Computed values

Q: What does r²SCAN+rVV10 give for h-BN-like AlN with 25% Nd substitution on the cation sublattice, layers constrained to be planar (0 GPa, Al36Nd12N48 quasirandom supercell, single configuration)?
A: The mean Al charge state from Bader partitioning, positive for electron loss is 2.49 e, the mean Nd charge state from Bader partitioning, positive for electron loss is 1.84 e and the mean N charge state from Bader partitioning, positive for electron loss is -2.33 e.